Computed values

r2SCAN meta-GGA gives the (010) face of orthorhombic Sc2TiO5 (space group Cmc2_1, no. 36) (top layer O, then O and ScTi) a surface formation energy of 1.29 J m-2.